[PBEsol on HSE06 bands] chalcopyrite CdSiAs₂, conduction-band electrons: drift mobility along the a axis at 300 K = 4100 cm2/V·s, c-axis drift mobility (300 K) = 5000 cm2/V·s